DFT results

Compound, Symmetry, Method, Remark, Calculated band gap [eV]
La₂Zr₃Zn₂, R3m, r2SCAN, -, 0.00
PdTe2Se4I2, P-1, r²SCAN+rVV10, -, 1.00
C₁₀H₁₀Cl₁₀Cu₃N₂, P1̄, HSE06, -, 2.83
Fr₂NaVCl₆, Fm3̄m, HSE06, -, 2.99
CsTmCdBr₆, P312, r²SCAN+rVV10, 4f levels left out, 4.03
Na₃Tb₂SbTe₆, C2/m, HSE06, 4f levels left out, 2.26
Mg₄PdZn₂, R3̄m, r2SCAN, -, 0.00
LaMgSb2, P4/nmm, r²SCAN+rVV10, -, 0.00
ZnTiTeO₆, P3̄1c, HSE06, -, 4.12
Sr2RuN2, C2/m, HSE06, -, 0.00
Ga₂TeS₂, Cc, HSE06, -, 1.36
SrPo(BO₃)₂, R3̄, HSE06, -, 4.87
In₅P₃Te₃, Pmm2, HSE06, -, 0.31
TeSe2, R-3m, GW (G₀W₀@HSE06), -, 0.43
LiCuNp₂O₂Se₂, P4̄m2, HSE06, -, 2.32
Na4Pa3NbN8, R-3m, HSE06, -, 2.54